Simulation summary

We ran PBEsol on the (100) facet of WPtNi in #44 (film thickness 6.8 Å) and found that its surface energy is 3.02 J/m2.

When luzonite-type Ga3InP4 is calculated with PBEsol, the lattice constant a is 5.547 Å.

When bismuth on the selenium site (site 3 of 6) in Pt4SSe6Te in #156 (1 of 24 replaced) is calculated with r²SCAN, the density of states within about 0.4 eV of the Fermi level is 0.252 states/eV per atom.

We ran HSE06 on a neutral silicon-site vacancy (site 6 of 12) in GeSi3 in #156 (48-atom supercell) (remark: doubtful: the moment doesn't fit the electron count, so bands are partly filled on this k-mesh) and found that its calculated gap between filled and empty levels is 0.000 eV, its net spin moment of the cell is 0.507 μB and its largest spin moment on one atom is 0.107 μB.

When Te substituting for Se in NiAsSe in P213 (1 in 8) is calculated with PBE+SOC, the density of states within about 0.4 eV of the Fermi level is 0.502 states/eV per atom.

When a neutral Al-on-Sb antisite in Al2PSb in R3m (28-atom cell, from the pure elements) is calculated with LAK (remark: doubtful: it includes the strain energy of another functional's geometry), the formation energy is 2.29 eV.

When phosphorus on the sulfur site (site 2 of 2) in Pt3S2Se4 in #156 (1 of 8 replaced) is calculated with PBE+D3(BJ) (remark: doubtful: the average over energy may be far from the value at the Fermi level itself, and can even change the other way), the density of states within about 0.4 eV of the Fermi level is 0.219 states/eV per atom.

We ran PBEsol on Ge13Si3 in #156 and found that its lattice constant a is 3.977 Å and its lattice constant c is 26.11 Å.

When the (110) surface of LiIn in Pm-3m (18.9 Å film) is calculated with r2SCAN+D4, the density of states within about 0.2 eV of the Fermi level is 0.311 states/eV per atom.

When Nb3Mn8Al in #156 is calculated with r²SCAN (remark: doubtful), the density of states within about 0.4 eV of the Fermi level is 0.892 states/eV per atom, the spin polarisation near the Fermi level is 19.90 % and the largest spin moment on one atom is 2.290 μB.

We ran PBEsol on boron on the nitrogen site in delta′-Ti2N in #141 (1 of 10 replaced) and found that its substitution energy is 3.76 eV.

When tin on the rhenium site (12-fold site) in Re3N in #38 ((11-20)-oriented, in-plane biaxial strain of +3%, 1 of 24 sites doped) is calculated with PET-OMat-S (machine-learned potential), the substitution energy is 2.75 eV.

We ran PBEsol on carbon on the phosphorus site (next to 4 Mo and 2 W) in TaWMoP3 in #38 (x_C = 16.7%) and found that its density of states within about 0.4 eV of the Fermi level is 0.378 states/eV per atom.

When Si substituting for Al in Sc2Al in P63/mmc (1 in 12) is calculated with r²SCAN, the lattice constant a is 4.878 Å, the lattice constant c is 6.146 Å, the mean distance from the doped site to its 11 nearest neighbours is 3.049 Å and the change in volume per atom is -0.889 %.

We ran HSE06@PBE on the (010) facet of Ga2AsN in #8 (film thickness 5.3 Å) and found that its calculated band gap is 2.04 eV.

We ran PET-OMat-S (machine-learned potential) on HfMoN2 in #187 and found that its volume is 10.9 Å³/atom.

We ran PBEsol on L10 CuPd in P4/mmm (remark: doubtful: the cell and its end members may not have kept one structure) and found that its energy of mixing from Pd and Cu in the Fm-3m structure is -105.6 meV/atom.

We ran LDA on nitrogen on the oxygen site (site 4 of 4) in ZnSiO3 in #44 (x_N = 16.7%) and found that its net spin moment of the cell is 1 μB and its largest spin moment on one atom is 0.455 μB.

When Ti2WNbSi4 in #25 is calculated with PBE, the density of states within about 0.4 eV of the Fermi level is 0.515 states/eV per atom.

We ran PET-OMat-S (machine-learned potential) on the (110) facet of sinoite (Si2N2O) (film thickness 14.2 Å) and found that its surface energy is 1.87 J/m2.

When the (110) facet of NaCl-type MgTe (film thickness 4.2 Å) is calculated with r²SCAN, the ionization potential is 5.18 eV.

When CoNi3GeSi3 in #44 is calculated with AM05 (remark: doubtful: it includes the strain energy of another functional's geometry), the energy of mixing from Ni4GeSi3 and Co4GeSi3 in the Amm2 structure is -30.71 meV/atom.

When MoW2O9 in P-3m1 is calculated with r²SCAN (remark: doubtful), the hole mass (harmonic mean over directions) is 1.665 m_e.

We ran SCAN on Ge3SSeTe in Cm (remark: doubtful: it includes the strain energy of another functional's geometry) and found that its formation energy is -0.13 eV/atom.